pristine Ru(0001), surface Ru atom (bonded to H and 9 Ru, and to C of the adsorbate; level with the adsorbate-free surface's top heavy atom) beside intact adsorbed Mo(NtBu)2(NMe2)2, coverage = 0.63/nm2 by r2SCAN ΔSCF on r2SCAN+rVV10 geometries (remark: its lab check passed, but had no case like this; partly dissociated, with a bond stretched by over 18%) → Ru 3d5/2 core-level binding energy (CLBE, Fermi-level reference, aligned to one measured peak) 279.66 eV, Ru 3d5/2 relative binding energy (substrate line set to zero) -0.34 eV, Ru 3d5/2 CLS in the initial-state approximation, relative to the substrate peak -0.30 eV, final-state contribution to the Ru 3d5/2 core-level shift relative to the substrate peak -0.04 eV
CH4 adsorbed on Ge(100)-(2×1) with one SH and one H per dimer, all SH on the same side of the row, 0.78 intact molecules per nm² by RPBE-D3//r2SCAN+rVV10 (remark: not checked against measurements) → binding energy to the surface (negative if bound) -0.14 eV